r2SCAN+rVV10 gives AgPbBrCl₂ in No. 11 a nearest neighbours (Ag–Cl) of 2.54 Å, a nearest neighbours (Ag–Br) of 2.71 Å and a nearest neighbours (Pb–Cl) of 2.82 Å.
DFT-HSE06 predicts that NaPbBrF₂ in No. 99 has a calculated band gap of 4.37 eV.
r2SCAN shifted to the HSE06 gap predicts that Ca3Cd3PdO8 in R-3m has an onset of direct absorption at 1 per μm of 3.79 eV, a calculated onset above band gap of 0.69 eV, an onset of direct absorption at 10 per μm of 4.43 eV, a direct absorption at 589 nm of 0.00 per μm and an efficiency of an ideal solar cell 0.5 μm thick by direct absorption of 0.3 %.
r2SCAN shifted to the HSE06 gap gives bismuth tantalate in No. 88 an onset of direct absorption at 1 per μm of 4.80 eV, a calculated onset above band gap of 0.20 eV, an onset of direct absorption at 10 per μm of 4.82 eV, a direct absorption at 589 nm of 0.00 per μm and an efficiency of an ideal solar cell 0.5 μm thick by direct absorption of 0.0 %.
r2SCAN shifted to the HSE06 gap predicts that Sr₂Re₆S₁₁ in No. 167 has a refractive index at long wavelengths of 3.12, an electronic permittivity of 9.76, a refractive index at 589 nm of 3.56, a birefringence at long wavelengths of 0.122, a birefringence at 589 nm of 0.251 and an onset of direct absorption at 1 per μm of 2.27 eV.
DFT-r2SCAN predicts that ordered Ti₂Ge₀.₅Si₀.₅N in No. 187 has an interband ε2 (0.5 eV) of 37, an interband ε2 (0.75 eV) of 37, an interband ε2 (1 eV) of 41, an interband ε2 (1.25 eV) of 30, an interband ε2 (1.5 eV) of 17 and an interband ε2 (2 eV) of 21.
DFT-r2SCAN predicts that Cu₃Sn₄O₁₂ in No. 204 has a mean Bader charge (Cu) of 1.29 e, a mean Bader charge (Sn) of 2.62 e and a mean Bader charge (O) of -1.20 e.
r2SCAN+U predicts that Mn₅O₈ in No. 12 has a mean Bader basin volume (Mn) of 8.2 Å³ and a mean Bader basin volume (O) of 11.9 Å³.
DFT-r2SCAN gives CaAu₃Bi in No. 63 a volume of 23.4 Å³ per atom.
r2SCAN+rVV10 gives C14H14CuN4O6 in P-1 an electron mass (along b) of 3.8 m_e and an electron mass (at 2° from a) of 36 m_e.
DFT-r2SCAN gives LaRh₆P₄ in No. 187 a formation energy of -0.94 eV per atom.
r2SCAN+U gives Ti2V2O7 in P1 an effective density of valence states at 300 K of 1.5e+20 per cm³, a distance to the next valence band of its spin of 0.13 eV and a distance to the valence top of the other spin of 2.81 eV.
DFT-r2SCAN predicts that Hf3CuSi3 in C2/m has an elastic constant (C46) of -0.2 GPa.
DFT-r2SCAN gives Bi3NF6 in Pbcm an electrons per atom (filled shells, F 2p) of 5.6 and a band centre from the valence band top (filled shells, F 2p) of -3.53 eV.
DFT-r2SCAN predicts that TiPd₃Au₄ in No. 71 has a formation energy of -0.35 eV per atom.
DFT-HSE06 predicts that AuInTe₄ in No. 12 has a calculated band gap of 0.00 eV.